{"compound": "hydroxylated monoclinic HfO2(-111), with 2.3 terminal OH and 2.3 bridging OH per nm²", "system": "reaction O-[C3H9Si]* + Hf(NMe2)4 → O-Hf(NMe2)3* + [C3H9Si]NMe2 (Hf(NMe2)4 = tetrakis(dimethylamido)hafnium) at a full inhibitor layer of (dimethylamino)trimethylsilane (bound by SiMe3(NMe2) + H* → SiC3H9* + C2H7N; 3.1 per nm²), 1.31 nm² cell", "method": "ωB97M-V//r2SCAN+rVV10", "remark": "not checked against measurements; from a constrained structure, not a true saddle", "E_TS − E(separated reactants) [eV]": 2.40, "barrier height measured from the adsorbed state [eV]": 3.16}
{"compound": "amorphous SiO2 with 4.1 OH/nm²", "system": "reaction O-[C3H9Si]* + Ni(dmap)2 → O-Ni(dmap)* + [C3H9Si]dmap (Ni(dmap)2 = bis(1-dimethylamino-2-propoxo)nickel) at a full inhibitor layer of (dimethylamino)trimethylsilane (bound by SiMe3(NMe2) + H* → SiC3H9* + C2H7N; 2.8 per nm²), 1.45 nm² cell, gas at 10 Pa", "method": "transition-state theory on optB88-vdW//r2SCAN+rVV10", "remark": "not checked against measurements; a higher saddle may lie on the way; crowded by its periodic images; one patch of a glass that a learned potential made; the slab has a lower form; with estimated vibrations", "log10 of the site-normalized net reaction rate in s⁻¹ at 150 °C, with competing channels neglected": -28.1, "log10 of the site-normalized net reaction rate in s⁻¹ at 250 °C, with competing channels neglected": -23.8, "log10 of the site-normalized net reaction rate in s⁻¹ at 350 °C, with competing channels neglected": -20.8}
{"compound": "0.25 ML O(hcp)/Ru(0001) in the (2×2) phase", "system": "reaction Ru(EtCp)2 → C14H17Ru* + H* (by C-H scission, with the H going to the surface's O; Ru(EtCp)2 = bis(ethylcyclopentadienyl)ruthenium) at a full inhibitor layer of butanethiol (bound by BuSH → C4H9S* + ½ H2; 5.7 per nm²), less one molecule per cell,, 1.76 nm² cell, gas at 10 Pa", "method": "transition-state theory on rev-vdW-DF2//r2SCAN+rVV10", "remark": "not checked against measurements; from a constrained structure, not a true saddle; the inhibitors move aside, over an unknown barrier; the reference layer relaxed to a lower form; with estimated vibrations", "log10 of the forward rate constant from the adsorbed state (s⁻¹) at 250 °C": -21.7}
{"compound": "W (110), bare", "system": "reaction Hf(MeCp)2Me(OMe) → Hf(MeCp)2(OMe)* + Me* (Hf(MeCp)2Me(OMe) = methoxo(methyl)bis(methylcyclopentadienyl)hafnium) at a full inhibitor layer of butanethiol (bound by BuSH → C4H9S* + ½ H2; 6.1 per nm²), 1.48 nm² cell", "method": "optB88-vdW//r2SCAN+rVV10", "remark": "not checked against measurements; from a constrained structure, not a true saddle", "E_TS − E(separated reactants) [eV]": 7.01, "barrier height measured from the adsorbed state [eV]": 7.77, "shift of the transition-state energy by the inhibitor, inhibited less uninhibited surface, each at its best site [eV]": 9.43}
{"compound": "Cu (100), bare", "system": "reaction Ru(tmm)(CO)3 → Ru(tmm)(CO)2* + CO* (Ru(tmm)(CO)3 = tricarbonyl(trimethylenemethane)ruthenium) at a full inhibitor layer of (dimethylamino)trimethylsilane (bound by SiMe3(NMe2) → SiC5H14N* + ½ H2; 2.0 per nm²), 1.01 nm² cell, gas at 10 Pa", "method": "transition-state theory on r2SCAN+rVV10", "remark": "not checked against measurements; with estimated vibrations", "Arrhenius activation energy at 250 °C, relative to the adsorbed state [eV]": 1.69, "lg(A/s⁻¹) for the forward reaction of the adsorbed reactant, T = 250 °C": 12.8, "log10 of the forward rate constant from the adsorbed state (s⁻¹) at 250 °C": -3.5, "log10 of the reverse rate constant in s⁻¹ at 250 °C": 5.0, "base-10 logarithm of the per-site forward rate in s⁻¹ at 250 °C, assuming no reverse reaction": -12.4}
{"compound": "TiN (100), bare", "system": "reaction [C6H5N]H* + Y(MeCp)3 → [C6H5N]Y(MeCp)2* + MeCpH (Y(MeCp)3 = tris(methylcyclopentadienyl)yttrium) at a full inhibitor layer of aniline (bound by aniline → C6H6N* + ½ H2; 4.5 per nm²), less one molecule per cell,, 1.78 nm² cell, gas at 10 Pa", "method": "transition-state theory on optB88-vdW//r2SCAN+rVV10", "remark": "not checked against measurements; from a constrained structure, not a true saddle; with estimated vibrations", "log10 of the forward rate constant from the adsorbed state (s⁻¹) at 250 °C": -23.9}